{"formula": "MgZnO2", "sg": "R3m", "case": "+0.75% uniaxial strain along [11-20]", "xc": "GGA-PBEsol", "lattice constant a [Å]": 3.227, "lattice constant c [Å]": 15.67, "density [g/cm³]": 4.265, "mean distance to the nearest neighbour [Å]": 1.968, "shortest distance from Zn to its first shell of neighbours [Å]": 1.968, "longest distance from Zn to its first shell of neighbours [Å]": 1.985}